| Crystal | Symmetry | Case | Functional | Result |
|---|---|---|---|---|
| Nb₃Br₈ | - | isolated sheet | DFT-PBEsol | work function 4.36 eV |
| Zr6NbRh5 | C2/m | Mn substituting for Zr (next to 2 Nb and 6 Rh), 1 in 12 | DFT-PBEsol | substitution energy 1.29 eV |
| ZrAu₂Al(1 1 0) surface | Fm-3m | 9.3 Å film | DFT (LDA) | calculated band gap 0.00 eV |
| PdCuZnAl(1 1 0) surface | F-43m | 8.4 Å film | DFT-r2SCAN | surface energy 1.35 J/m² |